Computed values

At the r2SCAN level, C on Al's site next to Mg on Al's site in alpha-Al2O3 (space group R-3c) (charge -1, C1 symmetry) shows an average distance between the defect C atom and 3 neighboring O atoms of 1.403 Å and a net μ<sub>spin</sub> of 1 Bohr magnetons.